## overall deposition reaction WOF4(g) + 2 H2O(g) → W(s) + 3/2 O2(g) + 4 HF(g)
ωB97M(2) with measured sublimation enthalpies results
remark: the same calculation in ωB97M-V missed its lab check
reaction enthalpy at 298 K: 9.25 eV

## reaction MoOCl4(g) + 7/3 SiH3CH3(g) → MoSi2(s) + 1/3 SiCl3CH3(g) + CO(g) + 3 H2(g) + CH4(g) + 3 HCl(g)
CCSD(T) with measured sublimation enthalpies and rev-vdW-DF2's formation energy of the solid results
reaction enthalpy at 298 K: -2.00 eV

## reaction TiCpCl3(g) + 7 SiH3Cl(g) → TiSi2(s) + 5 SiCl2(g) + 5/2 C2H2(g) + 21/2 H2(g)
CCSD(T) with measured sublimation enthalpies and rev-vdW-DF2's formation energy of the solid results
reaction enthalpy at 298 K: 12.00 eV

## the reaction Ru(hfac)2(CO)2(g) + 2 AlH3(N(CH3)3)(g) → Ru(s) + 2 AlH2(hfac)(g) + 2 N(CH3)3(g) + 2 CO(g) + H2(g), hfac: hexafluoroacetylacetonate
ωB97M(2) with measured sublimation enthalpies results
remark: the same calculation in ωB97M-V missed its lab check
reaction enthalpy at 298 K: -0.34 eV